Task: estimate the r2SCAN result for B substituting for Ge in stannite Cu2ZnGeS4 in I-42m (1 in 4).
Answer: substitution energy 0.39 eV

Task: estimate the r²SCAN+D3(BJ) result for a (0 0 1)-oriented surface of GaAl₂PAs₂ in Immm (film thickness 5.7 Å).
Answer: calculated band gap 0.00 eV